SrHfP2 [R3m], (11-20) surface, 7.6 Å film by HSE06 -> electron affinity 2.93 eV
rhombohedral NaAgF2 (sodium silver fluoride) [No. 166], (100) facet, slab thickness = 13.6 Å by r²SCAN -> electron affinity 3.69 eV
BaScAuS3 [P21/m], (010) surface, 5.9 Å film by HISS -> electron affinity 2.89 eV
monoclinic Tl2CO3 (001) [No. 12], slab thickness = 6.4 Å by LDA -> electron affinity 2.74 eV